In1 P1 (F-43m, No. 216), ordered alloy formed by replacing 1 out of every 8 P atoms with C, neutral In8P7C supercell, space group F-43m, (111)[11-2] shear, all other stress components relaxed | r²SCAN | bond distance r_In–P (bond with the largest elongation, shear strain 17.5%) 2.657 angstrom | bond distance r_In–P (bond with the largest elongation, shear strain 21%) 2.675 angstrom | bond distance r_In–P (bond with the largest elongation, shear strain 24.5%) 2.694 angstrom | bond distance r_In–P (bond with the largest elongation, shear strain 28%) 2.717 angstrom | bond distance r_In–P (bond with the largest elongation, shear strain 31.5%) 2.745 angstrom | bond distance r_In–P (bond with the largest elongation, shear strain 35%) 2.780 angstrom
hydroxyl-terminated hexagonal La2O3(0001) with a surface OH density of 10.0 nm⁻², N atom (in C7H12HfNO; bonded to 2 C and Hf, and to La of the surface) of the adsorbed product of the step O-Hf(C5H5)(NMe2)2* + H2O → O-Hf(C5H5)(NMe2)(OH)* + HNMe2 (earlier: HfCp(NMe2)3 binds at O-H and loses NMe2 as HNMe2), adsorbed at an areal density of 0.83/nm² | r²SCAN on r²SCAN+rVV10 geometries (remark: one of several forms of this termination; the surface is metastable, as it has a lower form; the product may have lower forms; a little less sure, as it converged slowly) | Bader charge of N with the core hole (hole charge included) -1.20 e | core-hole-induced increase in the adsorbate's Bader electron count (overestimates CT) 0.19
α-quartz GeO2 (P3121), Al on Ge's site next to interstitial H, charge +1, spin 1/2, about C1 symmetry, nucleus: Ge with 4 O at 1.73 to 1.75 Å, 4.02 Å from the atom with the most spin | PBEsol on HSE06 geometries (remark: HSE06, which gave the structure, may spread the hole too far; the isotropic part lacks core polarization) | ⁷³Ge Fermi contact hyperfine interaction 5.17 MHz | anisotropic ⁷³Ge hyperfine coupling constant b (A∥ = a + 2b) -0.11 MHz
oxidative attack of aqueous H2O2, together with HF, on the Ge–Si bond of the SiGe model cluster Ge(SiH3)2(OH)-SiH3, 3 extra waters included explicitly, relative to the preassociated etchant at 1 M, multistep oxidation path | r²SCAN-D4/SMD//B3LYP-D4 (remark: this method missed its lab check) | G(product complex) − G(separated reactants) at 25 °C -426.1 kJ/mol
4H-SiC, Pt_i, 4H polytype, neutral charge state, defect concentration 1 × 10²⁰ cm⁻³, directionally averaged | r²SCAN + T-matrix and Boltzmann transport (remark: this method missed its lab check) | lattice thermal conductivity at 300 K with a boundary scattering length of 20 nm 21.7 W/m-K | lattice thermal conductivity at 300 K with a boundary scattering length of 100 nm 39.6 W/m-K | lattice thermal conductivity at 300 K with a boundary scattering length of 1000 nm 54.6 W/m-K
SiH2Cl2* dissociation to SiHCl2* + H* on the (110) face of Si-terminated Mo3Si carrying 3.7 N(CH3)2 per nm², surface cell area 1.35 nm² | optB88-vdW//rev-vdW-DF2 (remark: the same calculation in rev-vdW-DF2 missed its lab check on clean surfaces' barriers; the layer rearranges into a higher form than its reference, and a lower one may exist; the search may have missed a lower arrangement of the layer) | energy barrier for the surface reaction from the adsorbed initial state 0.31 eV | reverse activation energy relative to the separately adsorbed products 0.07 eV | transition-state energy relative to the gas-phase reactant -0.95 eV | ETS(covered) − ETS(clean), both relative to the gas phase 0.34 eV
α-cristobalite SiO2(101) with a single-silanol density of 4.9 nm⁻², band of the O-H stretch of weakly hydrogen-bonded OH bonded to Si (the higher in wavenumber of 2 such; 2 modes per cell) at the reacting site before the step O-H* + Si(nPr)Cl3 → O-SiCl3* + C3H8, cell area 1.6 nm² | r²SCAN+rVV10 (remark: not checked against measurements) | infrared band strength per cell for out-of-plane polarisation 8.9 km/mol
the aqueous cleavage of the Si-N bond of Si(NHSiH3)2(NH2)-NHSiH3 (a cluster model of silicon nitride) by HF, 3 further explicit waters, etchant at 1 mol/L, associative path | r²SCAN-D4/SMD//B3LYP-D4 (remark: this method missed its lab check) | Gibbs free energy change from the separated reactants to the second intermediate, an adduct, at 25 °C 15.5 kJ/mol | G_rel of the 3rd TS (H transfer, T = 25 °C, zero at separated reactants) 17.7 kJ/mol | relative Gibbs energy of intermediate 3 (adduct, 25 °C, separated reactants = 0) -11.7 kJ/mol